Computed values

Y3N2 (P-3m1) / r²SCAN+D4 / bulk modulus: 105 GPa
K2Zn3O4 (potassium zinc oxide) (No. 15) / DFT-r2SCAN / bulk modulus: 60 GPa
YBiTe3 (yttrium bismuth telluride) (No. 166) / r²SCAN+rVV10 / bulk modulus: 28 GPa
V3W2O12 (vanadium tungsten oxide) (No. 60) / DFT-r2SCAN / bulk modulus: 90 GPa
Re2B3 (rhenium boride) (No. 194) / DFT-r2SCAN / bulk modulus: 359 GPa
Hf4ZrN5 (hafnium zirconium nitride) (No. 87) / DFT-r2SCAN / bulk modulus: 279 GPa
AgCdVO4 (silver cadmium vanadium oxide) (No. 62) / DFT-r2SCAN / bulk modulus: 105 GPa
intermetallic NdCo2Ga3 (No. 63) / DFT-r2SCAN / bulk modulus: 110 GPa
Zn(BF4)F (C2/c) / DFT-r2SCAN / bulk modulus: 33 GPa
intermetallic YbZn2 (No. 74) / DFT-r2SCAN / bulk modulus: 60 GPa
Ru2BeSi (Fm-3m) / DFT-r2SCAN / bulk modulus: 269 GPa
BiAsSe3 (No. 160) / r²SCAN+rVV10 / bulk modulus: 37 GPa
Na3Sr2TaO6 (Fddd) / DFT-r2SCAN / bulk modulus: 76 GPa
Al2MoO6 (aluminum molybdenum oxide) (No. 136) / DFT-r2SCAN / bulk modulus: 234 GPa
Sc3ReO (Cmcm) / DFT-r2SCAN / bulk modulus: 130 GPa
intermetallic Pd2Be (No. 139) / DFT-r2SCAN / bulk modulus: 183 GPa
cerium oxytelluride (No. 139) / DFT-r2SCAN / bulk modulus: 71 GPa
intermetallic LiRh4Al3 (No. 229) / DFT-r2SCAN / bulk modulus: 192 GPa
Hf4C3O (No. 65) / r²SCAN+rVV10 / bulk modulus: 246 GPa
CsZn4As3 (cesium zinc arsenide) (No. 123) / DFT-r2SCAN / bulk modulus: 38 GPa
MnGaAl3 (Imma) / DFT-r2SCAN / bulk modulus: 84 GPa
SrCu4Al2 (I4/mcm) / DFT-r2SCAN / bulk modulus: 93 GPa
barium pyrovanadate (No. 2) / DFT-r2SCAN / bulk modulus: 47 GPa
LaNi3CuZn (P2/m) / DFT-r2SCAN / bulk modulus: 125 GPa
Zr5Sn3C (zirconium tin carbide) (No. 193) / DFT-PBEsol / bulk modulus: 124 GPa
MnCoGe4 (manganese cobalt germanide) (No. 87) / DFT-r2SCAN / bulk modulus: 100 GPa
Bi3SbS6 (No. 11) / r²SCAN+D4 / bulk modulus: 33 GPa
Y4In2O (yttrium indium oxide) (No. 139) / DFT-r2SCAN / bulk modulus: 71 GPa
Ag2P3 (C2/m) / DFT-r2SCAN / bulk modulus: 75 GPa
Zn2SeS (No. 115) / r²SCAN+rVV10 / bulk modulus: 74 GPa
MoSb2Se (No. 14) / r²SCAN+rVV10 / bulk modulus: 53 GPa
rubidium hydrosulfide (No. 87) / r²SCAN+rVV10 / bulk modulus: 20 GPa